Simulation summary

MnAu9Cu2 in P4/mmm, at 15 GPa; r²SCAN; magnetic moment per atom: 0.38 μ_B/atom
NaMnAsO4 in I-4, spins parallel; HSE; magnetic moment per atom: 0.71 μ_B/atom
BrLaNiO$_6$ in P312, spiral magnetic structure, 120° turn angle; HSE; magnetic moment per atom: 0.00 μ_B/atom
TaRhCoPt in Pmmm, +1% uniaxial strain along [001], other dimensions held; PBEsol+SOC; magnetic moment per atom: 0.18 μ_B/atom
Ca$_3$Cl$_2$Fe$_2$O$_4$ in I4/mmm; r2SCAN+rVV10; magnetic moment per atom: 0.68 μ_B/atom
Fe3Al2B2 in Cmmm; GGA-PBEsol; magnetic moment per atom: 0.28 μ_B/atom
Na2CaMnP2O8 in P-3m1; HLE16; magnetic moment per atom: 0.36 μ_B/atom
B$_4$La$_2$Mn$_4$Rh in Fmmm; PBEsol+SOC; magnetic moment per atom: 0.52 μ_B/atom
Zr4FeN2 in Cmcm, spins alternating (001) planes; HSE; magnetic moment per atom: 0.00 μ_B/atom
Co2AlInO8 in P-1, spins ferromagnetic; HSE; magnetic moment per atom: 0.33 μ_B/atom
C$_{12}$H$_{36}$Br$_2$P$_4$Tc in I$\bar{4}$2m, at p = 3 GPa; HSE; magnetic moment per atom: 0.02 μ_B/atom
P3-NaS$_2$V, +1% [11$\bar{2}$0] uniaxial strain; GGA-PBEsol (remark: not the ground state); magnetic moment per atom: 0.50 μ_B/atom
Au$_2$CoInSn in P3m1, ferromagnetic (10$\bar{1}$1) planes stacked antiferromagnetically; r²SCAN; magnetic moment per atom: 0.00 μ_B/atom
TiNbMo2O6 in R3, on the lattice of TiVMo2O6; r²SCAN (remark: doubtful); magnetic moment per atom: 0.30 μ_B/atom
Cl$_6$MoZn in R$\bar{3}$; GGA-PBEsol; magnetic moment per atom: 0.25 μ_B/atom
CrNiSn in F$\bar{4}$3m; DFT-LDA (remark: not the ground state); magnetic moment per atom: 0.67 μ_B/atom
CrGeMnV in F$\bar{4}$3m, -1.2% [110] uniaxial strain; r2SCAN-L (remark: doubtful); magnetic moment per atom: 0.50 μ_B/atom
Au$_2$Ge$_2$Np in I4/mmm; PBEsol+SOC (remark: not the ground state); magnetic moment per atom: 0.73 μ_B/atom
STeV in P2/m, ferromagnetic configuration; r2SCAN+D3(BJ); magnetic moment per atom: 0.34 μ_B/atom
Fe$_7$RhSi$_4$V$_4$ in P$\bar{4}$3m, lattice fixed to that of Mn$_4$Fe$_7$RhSi$_4$; MS-PBEl; magnetic moment per atom: 0.28 μ_B/atom
InPtU in P$\bar{6}$2m; DFT-LDA; magnetic moment per atom: 0.69 μ_B/atom; vs experiment: saturation moment per atom = 0.0833 μB (Fe2P type, polycrystal, 4.2 K, spontaneous moment)
FePt$_2$Ta in I4/mmm, collinear up-up-down state; WC; magnetic moment per atom: 0.18 μ_B/atom
Co$_2$Na$_3$O$_6$Sb in C2/m, collinear up-up-down state; AM05; magnetic moment per atom: 0.17 μ_B/atom
AlFe$_6$Si in P4/mmm; WC; magnetic moment per atom: 1.65 μ_B/atom; vs experiment: Fe3Al0.5Si0.5 (alloy, Fm-3m): saturation moment per atom = 1.18 μB (spontaneous magnetisation at 300 K, vibrating sample magnetometer)
CuFeBr2I2 in P1, +2% biaxial strain in the (001) plane; r2SCAN+rVV10; magnetic moment per atom: 0.00 μ_B/atom
Fe2Co4Si3Ge in Pmm2, -2% uniaxial strain along [001]; r²SCAN; magnetic moment per atom: 0.61 μ_B/atom
ordered VPtSe2.5Te1.5 in P3m1, trigonal; HSE; magnetic moment per atom: 0.19 μ_B/atom
NiO in R$\bar{3}$m, +1.5% [1$\bar{1}$00] uniaxial strain; TM; magnetic moment per atom: 0.00 μ_B/atom
ordered Ba$_{0.5}$Sr$_{0.5}$FeO$_3$ in P4/mmm, [001]–[100] shear strain: +4.5%; GGA-PBEsol; magnetic moment per atom: 0.72 μ_B/atom
Ce$_2$HfN$_2$S$_2$ in I4/mmm; r²SCAN; magnetic moment per atom: 0.28 μ_B/atom
Co$_2$FeMnNi$_8$ in P$\bar{3}$1m; r2SCAN-L; magnetic moment per atom: 1.20 μ_B/atom
Fe$_2$GaPd$_8$ in C2/m; BEEF-vdW; magnetic moment per atom: 0.71 μ_B/atom